Calculated properties

beta-silicon nitride(0001) surface, film thickness 7.3 Å; PBE0@PBE; IP: 7.07 eV